| crystal | case | method | remark | thermodynamically stable charge state for all Fermi levels in the gap of amorphous InGaZnO4 [e] |
|---|---|---|---|---|
| Al_Ga with added F near the a-Al2O3/a-InGaZnO4 interface | 6.3 Å into the amorphous InGaZnO4 from interface 1 | DFT (r2SCAN) | one site in one model; shallow levels aren't counted | -1 |
| oxygen vacancy near the a-SiO2/a-InGaZnO4 interface | 2.2 Å into the amorphous InGaZnO4 from interface 1, at a site bonded to 1 Ga + 1 In + 1 Zn | DFT (r2SCAN) | one site in one model; shallow levels aren't counted; a lower structure may be missing | 2 |